Crystal & Symmetry & System & Method & Remark & Result & experiment \\
\hline
monoclinic Ga3InAs4(010) surface & Cm & 10.2 Å film & PBEsol & - & ionization potential 5.07 eV & - \\
orthorhombic niobium pentoxide & Pmmn & - & PBE & doubtful: it includes the strain energy of another functional's geometry & formation energy from the elements -2.62 eV/atom & Nb2O5 (monoclinic): formation enthalpy -1897 kJ/mol (298 K) \\